DFT results

Formula	Symmetry	Case	Theory	Remark	Result
gas-phase reaction ReMe(CO)5 → ReMe(CO)4 + CO	-	-	ωB97M(2)//PBE0-D3(BJ)	not checked against measurements	enthalpy of bond dissociation at 298 K 162.4 kJ mol⁻¹
amorphous WO3 surface bearing 4.1 OH groups per square nanometer, a model of the native oxide on W metal	-	reaction O-[C3H9Si]* + MoCl5 → O-MoCl4* + [C3H9Si]Cl at a full inhibitor layer of (dimethylamino)trimethylsilane (bound by SiMe3(NMe2) + H* → SiC3H9* + C2H7N; 2.7 per nm²), less one molecule per cell,, 1.46 nm² supercell, gas pressure 10 Pa	transition-state theory on rev-vdW-DF2//r2SCAN+rVV10	not checked against measurements; an unconfirmed saddle; one patch of a glass that a learned potential made; other bonds change too; with estimated vibrations	log10 of the net turnover frequency in s⁻¹ at 250 °C, neglecting competing reactions -19.4; log10 of the net turnover frequency in s⁻¹ at 400 °C, neglecting competing reactions -15.2; log10 of the net turnover frequency in s⁻¹ at 550 °C, neglecting competing reactions -12.4
cyclo[C(C(CH2)2)CHCHC(CH3)CHCH](ads) → cyclo[C(C(CH2)2)CCHC(CH3)CHCH](ads) + H(ads) on Ru(10-15)	-	-	rev-vdW-DF2	not checked against measurements	reaction energy at infinite separation of the adsorbed species -0.16 eV
a shorted capacitor of wurtzite Al0.75Sc0.25N (0001) between C-ended TaC(111) electrodes	-	8 cation planes thick, ordered alloy with zigzag chains of the rarer cation, rock-salt TaC strained to fit the film, abrupt single-domain model, at the interface that the polarization points away from	r2SCAN+rVV10	not checked against measurements	d(outermost film cations–first electrode plane) 1.89 Å; electrode rumpling (first atomic layer) 0.03 Å; σ_Bader (electrode half next to the interface) 1.65 e/nm²; ⟨q_Bader⟩ of the film's outermost N atoms -1.83 e; maximum height of the film's N atoms above its outermost cation plane 0.49 Å
gaseous TiClBr2	-	name: dibromochlorotitanium	ωB97M-V without VV10//ωB97X-D3(BJ)	-	dipole moment μ 0.03 D
diamond cubic Si	Fd-3m	vacancy of Si, net spin 1 μB at charge -1 and 0 μB at charge -2	DD-r2SCAN	the spin is unsure; a lower electronic state was found; one vibration describes it poorly; such barriers missed their lab check, and real ones can be far lower	E_b,n (classical, CC diagram, q = -1 before capture) 0.08 eV; electron capture barrier from Marcus theory (initial charge state -1) 0.01 eV
titanium disilicide	Fddd	off-center N_Ti, a shortest, b intermediate, c longest	RPBE	not checked against measurements	relative formation energy of N (most stable site = 0) under extreme Ti-rich conditions, at which a native defect forms at no energy cost 3.23 eV; relative formation energy of N (most stable site = 0) under extreme Si-rich conditions, at which a native defect forms at no energy cost 0.00 eV; E_f − E_f,min for N sites at mid-range chemical potentials 1.54 eV
HfO2 (Pca2₁) doped with Ti at 25% of the cation sublattice	-	zero stress, one Hf24Ti8O64 SQS supercell, coherent switching, oxygen moving across the cation planes, Pbcm pathway	r2SCAN+rVV10	this method missed its lab check; real films switch at far lower fields	intrinsic E_c from the steepest slope of the path (forward) 14.2 MV/cm; intrinsic switching field from the maximum slope of the energy path, backward 14.2 MV/cm
pristine (100) surface of TiN	-	MoOCl4 adsorbed on a full inhibitor layer of ethanol (bound by EtOH → C2H5O* + ½ H2; 6.7 per nm²), 1.78 nm² supercell, gas pressure 10 Pa	transition-state theory on r2SCAN+rVV10	not checked against measurements; each molecule is taken to wait as the bound ion; the adsorbed precursor is ionized, so this holds only at about one per cell; with estimated vibrations	log₁₀ of the equilibrium fractional surface coverage of the undissociated molecule at 400 °C, reactions excluded -0.4
L12 Al3Lu	-	r2SCAN-relaxed structure	PBEsol + Boltzmann transport with a constant mean free path	the same calculation in r2SCAN missed its lab check	ordinary R_H at 295 K (low-field limit, negative if electron-like) -1.38 ×10⁻¹⁰ m³/C
the reaction SiH2CH2CHCH2* → SiHCH2CHCH2* + H* on Co/Si-terminated CoSi2(110)	-	-	optB88-vdW//rev-vdW-DF2	not checked against measurements; the surface itself rearranges	reaction energy at infinite separation of the adsorbed species 0.04 eV
amorphous InGaZnO_x (In/Ga/Zn molar ratio 2/1/3)	-	In atom (neighbours O at 2.15, 2.15, 2.21 and 2.28 Å; H at 1.75 Å; nearest metal Zn at 2.87 Å; 1.75 Å from the defect) at interstitial H (charge -1; as H on metal; nearest metals In at 1.8 Å, In at 2.5 Å, In at 2.9 Å, In at 3.2 Å and Zn at 3.3 Å)	r2SCAN	such values missed their lab check, which had only other elements; a learned potential made the glass; usually not the lowest form at this charge	¹¹⁵In quadrupole coupling C_Q (eQV_zz/h) -384 MHz; EFG asymmetry parameter η 0.24
gas-phase fragmentation of C2F5COF⁺ to F⁺ and neutral CF3CFCFO	-	parent molecule: pentafluoropropionyl fluoride	ωB97M-V//ωB97X-D3(BJ)	not checked against measurements	ΔE_diss(0 K) 10.00 eV
hydroxylated α-cristobalite SiO2(101) (single silanols, 4.9 OH/nm²)	-	band of the scissor of CH2 bonded to two C (mixed with the antisymmetric deformation of CH3 bonded to O; antisymmetric deformation of CH3 bonded to C; 2 modes per cell) at the reacting site after the step O-H* + Si(nPr)(OMe)3 → O-Si(nPr)(OMe)2* + MeOH, 1.6 nm² per periodic cell	r2SCAN+rVV10	such values missed their lab check in r2SCAN+rVV10; the product may have lower forms	intensity-weighted average harmonic wavenumber 1486 cm⁻¹; harmonic wavenumber after deuteration (H → D) 1082 cm⁻¹
threefold-coordinated Ge atom bonded to three Si atoms near the interface of strain-relaxed Si0.75Ge0.25(001) with SiO2	-	0.5 Å into the Si0.75Ge0.25 from interface 2, total charge +1, reaction: Ge-H + H in a bond of the channel → bare Ge + H2	r2SCAN + harmonic transition-state theory	one path at one site in one model; the reactants have a lower arrangement; only H's modes are counted; no tunnelling; the same calculation in HSE06 missed its lab check	forward H/D kinetic isotope effect at 125 °C 2.0; forward H/D kinetic isotope effect at 400 °C 1.7
amorphous InGaZnO4	-	Ga atom (bonded to 5 O; 2.60 Å from the defect) at an O vacancy holding two H (charge +2; as one H on metal and a hydroxyl; the missing O was bonded to 3 In and 1 Zn; nearest metals Zn at 1.7 Å, In at 2.2 Å, In at 2.3 Å, In at 2.5 Å and Zn at 3.0 Å)	HSE06 on r2SCAN geometries	such values missed their lab check; a learned potential made the glass	⁷¹Ga quadrupolar coupling constant C_Q 12.9 MHz
Si(001)–Si4O5N2 interface	-	model's only Si atom bonded to three Si and one N in the Si in a stack	PBEsol on HSE06 geometries	atoms' shifts narrowly missed their lab check; one small model of the interface; the frozen core made Si's shifts 12% too large in test molecules	initial-state Si 2p binding-energy shift (relative to the mean line inside the Si) -0.31 eV
amorphous MoO3 with 4.1 OH/nm² (model of the native oxide on Mo)	-	reaction O-H* + MoO2Cl2 → O-MoOCl2(OH)*, 1.46 nm² supercell, gas pressure 10 Pa	transition-state theory on rev-vdW-DF2//r2SCAN+rVV10	this method missed its lab check on sticking probabilities; an approximate top, which may be no true saddle; one patch of a glass that a learned potential made; the product can fall back, so it assumes a further step that takes 1 s; with estimated vibrations	log10 of the net turnover frequency in s⁻¹ at 150 °C, neglecting competing reactions -13.1; log10 of the net turnover frequency in s⁻¹ at 250 °C, neglecting competing reactions -13.2; log10 of the net turnover frequency in s⁻¹ at 350 °C, neglecting competing reactions -13.3; log10 of the net turnover frequency in s⁻¹ at 450 °C, neglecting competing reactions -13.3
one Ca atom on free-standing monolayer 1H-WS2 with one S vacancy in the upper face	-	where it lands from above, in a periodic sheet of 80 atoms	HSE06+rVV10 on r2SCAN+rVV10 geometries	-	E_HOMO vs. vacuum level on the side with the atom -4.84 eV; lowest unoccupied molecular orbital (LUMO) energy with respect to the vacuum on the atom's side of the sheet -3.60 eV
bare Ru(0001) vs. methylated amorphous SiO2 standing in for SiOCH, σ(Si-CH3) = 2.8 nm⁻², σ(OH) = 1.4 nm⁻²	-	initial uptake of bis(ethylcyclopentadienyl)ruthenium after the inhibitor C6H6 (100 Pa; a full layer wherever it stays), gas-phase precursor at a pressure of 10 Pa	transition-state theory on optB88-vdW//r2SCAN+rVV10 (no better than guessing on published processes)	r2SCAN+rVV10 missed its lab check on sticking probabilities; first steps on ideal surfaces, not a film's selectivity; one patch of a glass that a learned potential made; the limits are for a further step that takes 1 s or no time; the slab may have a lower form; this approach missed its lab check on selectivity; uptake on Ru(0001) is rough; uptake on SiOCH may be too high	lower estimate of log10 of the relative uptake rate, Ru(0001) vs. SiOCH, at T = 150 °C 3.5; upper limit of the common logarithm of the uptake rate on Ru(0001) divided by that on SiOCH, 150 °C 7.2
scandium-doped wurtzite GaN (33.3% of cation sites) with dopants filling consecutive basal planes in turn	-	relaxed lattice, Ga32Sc16N48 simulation cell, single ferroelectric domain	r2SCAN+rVV10	this method missed its lab check	piezo coefficient d33 5.3 pm/V; piezo coefficient d31 -2.4 pm/V; piezo coefficient d15 -6.4 pm/V; effective thin-film piezoelectric constant d33,f, clamped in plane, along c 3.42 pm/V
monoclinic (P21/c) HfO2 where Gd and Ti occupy 6.25% and 3.12% of the cation sites and compensating vacancies occupy 1.56% of the O sites	-	fully relaxed Hf29Gd2TiO63 supercell, one special quasi-random structure	r2SCAN+rVV10	-	direction-averaged clamped-strain static permittivity 17.5; lowest principal static κ at fixed strain 14.9; intermediate principal static κ at fixed strain 18.1; largest principal static dielectric constant at fixed strain 19.7
C	Fd-3m	O on C's site next to a vacancy of C, charge 0, spin 1, about C3v symmetry, nucleus: O with 3 C at 1.53 Å, part of the defect, 2.73 Å from the atom with the most spin	r2SCAN on HSE06 geometries	-	¹⁷O quadrupole coupling constant 13.1 MHz; net spin within the atom's Voronoi cell 0.010 electrons
isolated system of one neutral fluorine atom and one neutral chlorine atom	-	Cl → F (at rest), vs. E_lab, classical scattering on the repulsive part of V(r), lowest state found	scalar-relativistic r2SCAN	not checked against measurements	elastic stopping cross section at 287 eV 269 eV Å²; elastic stopping cross section at 860 eV 486 eV Å²; elastic stopping cross section at 2866 eV 718 eV Å²; elastic stopping cross section at 8598 eV 856 eV Å²